First-principles data

rock-salt zirconium nitride (Fm-3m, no. 225), Cr-on-Zr substitution (CrZr), 12.5% Cr by PBEsol+DMFT => highest long-lived on-site d-electron moment in the paramagnetic (PM) phase 2.342 μ_B, highest instantaneous on-site magnetic moment of the d electrons 2.687 μ_B
Ba3Sc2TaO9 (P-3m1, no. 164), neutral Sc antisite on the Ba site (ScBa) (site 1 of 2), 30-atom cell, from the pure elements by PBEsol => formation enthalpy -1.77 eV
K2Ca2PAs (P4mm, no. 99), neutral H interstitial (H(i)), 24-atom cell by PBEsol => net spin magnetization integrated over the cell 1 μ_B, largest on-site spin moment 0.212 μ_B
V7Fe6 (R-3m, no. 166) by PET-OMat-S (machine-learned potential) => lowest optical phonon frequency at Γ (imaginary shown as negative) 103.1 1/cm
chalcopyrite copper gallium telluride (I-42d, no. 122), Hf-on-Cu substitution (HfCu), 1 in 8 by PBEsol (remark: doubtful: the moment doesn't fit the electron count, so bands are partly filled on this k-mesh) => net spin magnetization integrated over the cell 1.222 μ_B, largest on-site spin moment 0.361 μ_B
ScAu5 (P-62m), (10-10) surface, 17.3 Å film by r2SCAN+SOC => calculated band gap 0.00 eV
Ti2Rh3, film with its surfaces parallel to the (001) planes, about 8 Å thick by HISS => vacuum work function 4.16 eV
CdSiN2 (I-42d, no. 122), B-on-Si substitution (BSi), 1 in 8 by PBEsol => substitution energy 3.30 eV